Computed values

Crystal	Theory	Remark	Result
Fm-3m MgO(100)/I4/mmm Ba2ZnN2(001) interface	r²SCAN+rVV10	-	work of separation per unit area 0.630 J m-2; minimum atom–atom distance between film and substrate 2.34 angstrom; interface dipole potential 1.80 eV
P42/mnm CoF2(110)/P63/mmc InGaO3(10-12) interface	r²SCAN+rVV10	-	work of separation per unit area 1.65 J m-2; minimum atom–atom distance between film and substrate 1.98 angstrom; interface dipole potential -0.322 eV
Fm-3m RbF(100) on R-3m RbNdS2(10-11)	r²SCAN+rVV10	-	work of separation per unit area 0.248 J m-2; minimum atom–atom distance between film and substrate 2.61 angstrom; interface dipole potential 0.123 eV
F-43m GaAs(110) on P-4m2 AlInAs2(100) [zincblende (110)]	r²SCAN+rVV10	-	work of separation per unit area 1.74 J m-2; minimum atom–atom distance between film and substrate 2.46 angstrom; interface dipole potential 0.0133 eV
P4/nmm LiOH(001) on F-43m BeS(110), fit 2	r²SCAN+rVV10	-	work of separation per unit area 0.182 J m-2; minimum atom–atom distance between film and substrate 2.38 angstrom; interface dipole potential -0.164 eV
Fd-3m Pd13Te3(100)/Fm-3m NaBr(100) interface	r²SCAN+rVV10	this method failed a lab check: work of separation	work of separation per unit area 0.647 J m-2
P6/mmm YSi2(10-10)/Pm-3n V3Ge(110) interface	r²SCAN+rVV10	-	work of separation per unit area 4.94 J m-2; minimum atom–atom distance between film and substrate 2.43 angstrom; work function difference (YSi2 minus V3Ge) 0.719 eV
Fm-3m Pt(100)/Fm-3m LiCl(100) interface	r²SCAN+rVV10	this method failed a lab check: work of separation	work of separation per unit area 0.601 J m-2